sX-LDA run on Pt4BiSb3As4 (space group R3, #146) finished: calculated band gap E_g = 0.00 eV
vdW-DF3-opt1 run on tetragonal AgInS2 finished: calculated largest energy gap near the Fermi level = 0.266 eV, calculated energy separation between the highest filled and lowest empty states = 0.266 eV [expt.: band gap = 1.9 eV (chalcopyrite, direct, at unspecified low temperature, electroreflectance)]